Computed values

Crystal; System; Method; Remark; Energy of the substitutional Ge above the most stable state of Ge there [eV]; Energy of the pair of substitutional Ge and a vacancy on Ir sites above the most stable state of Ge there [eV]
Ge diffusion along the Ir(111)/O-terminated α-quartz SiO2(0001) coincidence interface; 13:4 supercell match, relative rotation 13.9°, with the strain (-0.4% and -0.4%) applied to SiO2; r²SCAN; "this method missed its lab check; an idealized interface"; 0.36; 0.39